DFT results

crystal	symmetry	theory	E_form [eV atom⁻¹]
Pt5S3Se7	Cm, #8	PBE+D3(BJ)	-0.4